Simulation summary

Zr<sub>13</sub>Tc<sub>2</sub> [I4/m]
functional: r2SCAN meta-GGA
bulk modulus: 96 GPa